Computed values

* LuAu₄ (I4/m, #87), (100) surface plane, t_film = 9.9 Å: BEEF-vdW N(E) within ~0.2 eV of EF 0.384 states/eV per atom
* Sr₂Ir, thin film exposing the (110) face, thickness ≈ 8 Å, Rh substituted for the outermost Ir: PBEsol N(E) within ~0.2 eV of EF 0.877 states/eV per atom